{"formula": "Cs2Y2MgZnSe6", "sg": "Amm2", "xc": "HSE06", "theoretical energy gap [eV]": 3.3}
{"formula": "Hf2RhAg3", "sg": "No. 99", "xc": "r2SCAN", "V/N [Å^3/atom]": 18}
{"formula": "LaOsSi3", "sg": "I4mm", "case": "-2% biaxial strain in the (001) plane", "xc": "r2SCAN", "V/N [Å^3/atom]": 18}
{"formula": "AlRhF6", "sg": "R-3", "xc": "HSE06", "formation energy from the elements [eV/atom]": -2.7}
{"formula": "ordered MnAl0.5In1.5", "sg": "No. 69", "xc": "PET-OMat-S (machine-learned potential)", "remark": "doubtful: the cell and its end members may not have kept one structure", "formation energy referenced to the P4/mmm phases of MnAl2 and MnIn2 [meV atom⁻¹]": 62.84}
{"formula": "WRu2Ni", "sg": "No. 139", "xc": "PET-OMat-S (machine-learned potential)", "lowest zone-center optical phonon frequency (negative if imaginary) [1/cm]": 126.8}
{"formula": "ordered In0.5Al0.5Cl3", "sg": "No. 5", "xc": "HSE06+D3", "V/N [Å^3/atom]": 25}
{"formula": "NaGaPH", "sg": "No. 156", "xc": "PBEsol", "low-frequency dielectric constant": 12}
{"formula": "ScTi2InC", "sg": "No. 123", "xc": "HSE06", "stiffness matrix element C33 [GPa]": 295.6, "stiffness matrix element C44 [GPa]": 94.27, "ν_VRH": 0.198, "polycrystalline longitudinal sound velocity [km s⁻¹]": 7.182, "transverse acoustic velocity vT in polycrystalline form [km s⁻¹]": 4.408, "θD from elastic constants [K]": 574.2}
{"formula": "Ag3LuBr6", "sg": "R3", "case": "on the lattice of Na3LuBr6", "xc": "HISS+SOC", "theoretical energy gap [eV]": 3.9}
{"formula": "Mn2FeAl", "sg": "No. 123", "xc": "HSE06", "remark": "doubtful: it relaxed to a cell whose proportions differ from the given one's by over 8%", "theoretical energy gap [eV]": 0.0}
{"formula": "TiSi3C4", "sg": "R3m", "xc": "AM05", "harmonic average of the effective mass of holes over crystal directions [m_0]": 0.738}
{"formula": "K3CuO2", "sg": "Ibam", "xc": "revM11", "theoretical Eg (direct) [eV]": 7.924}
{"formula": "FeIr3", "sg": "No. 139", "xc": "OFR2", "net spin moment [μ_B/atom]": 0.8}
{"formula": "Y2AuO2", "sg": "No. 139", "xc": "PBEsol", "K0 [GPa]": 94}
{"formula": "SrPdMg", "sg": "No. 187", "xc": "BLYP", "formation energy from the elements [eV/atom]": -0.6}
{"formula": "La4Pb3SiO4", "sg": "No. 107", "xc": "HSE12s+SOC", "V/N [Å^3/atom]": 23}
{"formula": "In3AlP3Sb", "sg": "R3m", "xc": "PBEsol", "formation energy from the elements [eV/atom]": -0.2}
{"formula": "barium aluminum niobate (Ba2AlNbO6)", "sg": "No. 225", "case": "in the unit cell of Ba2AlBiO6", "xc": "HSE06", "average nearest-neighbour interatomic distance [Å]": 2.191, "Nb-site bond length averaged over the 6 nearest neighbours [Å]": 2.024}
{"formula": "RbNiSe2", "sg": "I-4m2", "xc": "PBEsol+DMFT", "largest long-lived d-shell local moment in the paramagnetic state [μB]": 0.119, "max. instantaneous d moment [μB]": 1.097, "mass enhancement m*/m": 1.183}
{"formula": "BeAg2SnS4", "sg": "No. 121", "xc": "PET-OMat-S (machine-learned potential)", "V/N [Å^3/atom]": 22}
{"formula": "V6CN2", "sg": "No. 162", "xc": "r2SCAN", "crystallographic density Dx [g/cc]": 6.079, "average nearest-neighbour interatomic distance [Å]": 1.987, "lattice parameter along the a axis [Å]": 4.918, "lattice parameter c [Å]": 4.509, "V-site bond length averaged over the 3 nearest neighbours [Å]": 1.993}
{"formula": "YSc2Ga2N5", "sg": "No. 166", "xc": "DD-r2SCANH", "theoretical energy gap [eV]": 2.1}
{"formula": "CdZn4Se4Te", "sg": "R3m", "case": "at 1.5 GPa", "xc": "PBEsol", "V/N [Å^3/atom]": 24}